Simulation summary

compound	space group	system	method	volume per atom [A^3/atom]
hexagonal VNiSi	P-62m, hexagonal	-	r²SCAN	12.2
Ba2InPaO6	I4/m	-	r2SCANh	15.9
monoclinic Cd4GeTe6	Cc, monoclinic	-	HSE06+D3	31.1
TaAu2	I4/mmm	-	r²SCAN	17.5
Al2HfTe5	Pnma	-	r2SCAN+rVV10	32.4
orthorhombic Mg2Ni2AlRuO8	Cmm2, orthorhombic	-	r2SCAN+U	10.4
Na15Sn4IO18F2	P2	-	r2SCAN+rVV10	12.1
cubic CsFeSiO4	F-43m, cubic	-	r2SCAN+U	18.5
hexagonal Zr4V5Mo3	P-6m2, hexagonal	-	GGA-PBEsol	16.7
orthorhombic Sr2Y2O5	Pbam, orthorhombic	-	r²SCAN	15.5
triclinic BaAg2MnO6	P-1, triclinic	-	r²SCAN	14.7
Cu3VO6	P-1	-	r²SCAN	11.2
trigonal PtHfTeSe6	P3m1, trigonal	-	r2SCAN+rVV10	24.7
tetragonal BaMgTe2	I4/mcm, tetragonal	-	r2SCAN+rVV10	33.0
cubic MnIr7	Fm-3m, cubic	-	r²SCAN	14.1
cubic Ho8Ir24B5	Pm-3m, cubic	-	r²SCAN	15.0
trigonal YInHfTe5	P-3, trigonal	-	r2SCAN+rVV10	34.9
monoclinic ZnAl2SnO6	Pc, monoclinic	-	r2SCAN+rVV10	10.2
orthorhombic WAl2As4	Pmn2_1, orthorhombic	-	r2SCAN+rVV10	21.2
Sc2ZrNi3Si3	P-6m2	-	r²SCAN	14.7
triclinic Sc3O5	P-1, triclinic	-	r²SCAN	11.6
hexagonal Pb2PoS	P6_3/mmc, hexagonal	-	r2SCAN+rVV10	31.3
tetragonal TeO	P4_2/mnm, tetragonal	-	r2SCAN+rVV10	24.6
orthorhombic RbNdNb2O6	Pmma, orthorhombic	no spin	r²SCAN	13.2